Calculated properties

crystal & case & theory & remark & Pd 3d5/2 core-level binding energy relative to E$_{F}$ (calibrated against one experimental peak) [eV] & Pd 3d5/2 BE shift from the substrate signal [eV] & initial-state part of BE(Pd 3d5/2) − BE(substrate Pd 3d5/2) [eV] & Pd 3d5/2 core-level shift from the substrate line (final-state part only) [eV] \\
\hline
bare Pd(111) & surface Pd atom (bonded to 9 Pd, and to O of the adsorbate; level with the adsorbate-free surface's top heavy atom) beside intact adsorbed acetylacetone (enol), coverage 0.95 per nm² & r2SCAN ΔSCF on r2SCAN+rVV10 geometries & its lab check passed, but had no case like this & 335.11 & 0.03 & -0.01 & 0.04 \\